According to rev-vdW-DF2//r2SCAN+rVV10, the reaction MoO2Cl2 → MoOCl2* + O* at a full inhibitor layer of butanethiol (bound by BuSH → C4H9S* + ½ H2; 5.7 per nm²) on clean Ru(0001) (surface cell area 1.57 nm²) (remark: not checked against measurements; the inhibitors move aside, over an unknown barrier; the top may be a constrained point on the way into the layer) has a TS energy relative to separated reactants of 1.47 eV and a ΔETS = ETS(with inhibitor) − ETS(without inhibitor), best site on each surface of 3.99 eV. At the rev-vdW-DF2 on r2SCAN+rVV10 geometries level, the reaction Si-Si + H2 → Si-H + H-Si of one molecule with one Si-Si bond in hydrogenated amorphous silicon carbide (SiC:H) with 42% H (modelled as Si40C44H60) (at one 2.49 Å bond picked for a low product, with the attacked Si bonded to 3 C and 1 Si, and the leaving Si to 1 H, 2 C and 1 Si at angles of 96°, 107° and 119° to the bond) (remark: barely checked against measurements; the glass is a bond-switching model; other bonds change too; probably about 0.2 eV too low, to judge by coupled cluster on molecules) shows a transition state energy ETS (referenced to the free gas and pristine glass) of 2.02 eV and an activation energy Ea from the lowest-energy pre-reaction state at the bond of 0.81 eV. According to rev-vdW-DF2//r2SCAN+rVV10, the reaction [C4H12NSi]* + Mo(cht)(CO)3 → [C4H12NSi]Mo(cht)(CO)2* + CO (Mo(cht)(CO)3 = tricarbonyl(cycloheptatriene)molybdenum) at a full inhibitor layer of bis(dimethylamino)dimethylsilane (bound by SiMe2(NMe2)2 + H* → SiC4H12N* + C2H7N; 1.8 per nm²) on a-Al2O3 with an OH site density of 7.2 sites/nm² (surface cell area 1.11 nm²) (remark: not checked against measurements; a spectator ligand has slipped on or left its metal; an unconfirmed saddle; one patch of a glass that a learned potential made; the slab has a lower form) has a TS energy relative to separated reactants of 1.28 eV and a reaction barrier from the adsorbed state of 1.89 eV. At the HSE06-D3(BJ)//r2SCAN+rVV10 level, the reaction Ru(tmm)(CO)3 → Ru(tmm)(CO)2* + CO (Ru(tmm)(CO)3 = tricarbonyl(trimethylenemethane)ruthenium) at a full inhibitor layer of acetic acid (bound by AcOH + OH* → C2H3O2* + H2O; 6.7 per nm²) on a-HfO2 with an OH site density of 6.7 sites/nm² (surface cell area 1.19 nm²) (remark: not checked against measurements; a structure isn't fully relaxed; a surface atom is drawn up, over an unknown barrier; from a constrained structure, not a true saddle; one patch of a glass that a learned potential made; other bonds change too) shows a TS energy relative to separated reactants of 4.03 eV, a reaction barrier from the adsorbed state of 4.68 eV and a ΔETS = ETS(with inhibitor) − ETS(without inhibitor), best site on each surface of 3.32 eV. At the HSE06-D3(BJ)//r2SCAN+rVV10 level, the reaction O-[C4H12NSi]* + Ru(acac)3 → O-Ru(acac)2* + [C4H12NSi]acac (Ru(acac)3 = tris(acetylacetonato)ruthenium) at a full inhibitor layer of bis(dimethylamino)dimethylsilane (bound by SiMe2(NMe2)2 + H* → SiC4H12N* + C2H7N; 0.7 per nm²) on methylated a-SiO2 (SiOCH model) with 2.8 Si-CH3 and 1.4 OH per nm² (surface cell area 1.45 nm²) (remark: not checked against measurements; a higher saddle may lie on the way; one patch of a glass that a learned potential made; the slab may have a lower form) shows a TS energy relative to separated reactants of 2.66 eV. According to r2SCAN+rVV10, the reaction HfCp(NMe2)3 → C11H22HfN3* + H* (by C-H scission; HfCp(NMe2)3 = (cyclopentadienyl)tris(dimethylamido)hafnium) at a full inhibitor layer of trichloro(propyl)silane (bound by Si(nPr)Cl3 → SiC3H7* + 3 Cl*; 1.3 per nm²), less one molecule per cell, on bare W(110) (1.48 nm² cell) (remark: not checked against measurements; an unconfirmed saddle; the inhibitors move aside, over an unknown barrier) has a TS energy relative to separated reactants of -2.98 eV, a reaction barrier from the adsorbed state of 0.27 eV and a ΔETS = ETS(with inhibitor) − ETS(without inhibitor), best site on each surface of 0.23 eV. According to rev-vdW-DF2//r2SCAN+rVV10, the reaction MoOF4 → MoOF3* + F* at a full inhibitor layer of aniline (bound by aniline → C6H6N* + ½ H2; 4.5 per nm²), less one molecule per cell, on bare TiN(100) (1.78 nm² cell) (remark: not checked against measurements; from a constrained structure, not a true saddle) has a TS energy relative to separated reactants of -2.88 eV, a reaction barrier from the adsorbed state of -0.14 eV and a ΔETS = ETS(with inhibitor) − ETS(without inhibitor), best site on each surface of 0.36 eV. At the ωB97M-V//r2SCAN+rVV10 level, the reaction [C5H7O2]* + Ru(dmpd)2 → dmpd* + [C5H7O2]Ru(dmpd) (Ru(dmpd)2 = bis(2,4-dimethylpentadienyl)ruthenium) at a full inhibitor layer of acetylacetone (enol) (bound by Hacac + NH2* → C5H7O2* + NH3; 3.4 per nm²), less one molecule per cell, on NH2/NH-terminated amorphous Si3N4 (4.3 NH2/nm², 4.3 NH/nm²) (surface cell area 1.16 nm²) (remark: not checked against measurements; from a constrained structure, not a true saddle; its edge-sharing tetrahedra may be unusually reactive; one patch of a glass that a learned potential made; the slab has a lower form) shows a TS energy relative to separated reactants of 6.43 eV and a reaction barrier from the adsorbed state of 7.40 eV. According to r2SCAN+rVV10, the reaction Hf(OtBu)4 → C16H35HfO4* + H* (by C-H scission; Hf(OtBu)4 = tetrakis(tert-butoxo)hafnium) at a full inhibitor layer of acetic acid (bound by AcOH → C2H3O2* + ½ H2; 6.7 per nm²), less one molecule per cell, on clean Cu(111) (surface cell area 1.48 nm²) (remark: not checked against measurements; the inhibitors move aside, over an unknown barrier) has a TS energy relative to separated reactants of 1.15 eV, a reaction barrier from the adsorbed state of 1.98 eV, a ΔETS = ETS(with inhibitor) − ETS(without inhibitor), best site on each surface of 1.50 eV and a reaction energy to the adsorbed products, relative to the separated reactants of 0.57 eV. At the optB88-vdW//r2SCAN+rVV10 level, the reaction SiH2(NEt2)2 → SiH(NEt2)2* + H* (SiH2(NEt2)2 = bis(diethylamino)silane) at a full inhibitor layer of butanethiol (bound by BuSH → C4H9S* + ½ H2; 5.9 per nm²) on clean Mo(110) (surface cell area 1.54 nm²) (remark: not checked against measurements; a surface atom is drawn up, over an unknown barrier; from a constrained structure, not a true saddle) shows a TS energy relative to separated reactants of 5.64 eV and a reaction barrier from the adsorbed state of 6.36 eV.